Simulation summary

When the (11-20) surface of AuCoO2 in R-3m (10.0 Å film) is calculated with HSE06 (remark: doubtful), the work function Φ is 5.34 eV.

We ran PBEsol on the (101) surface plane of tetragonal Ta4PtNi in No. 124 (7.8 Å thick) and found that its work function Φ is 4.45 eV.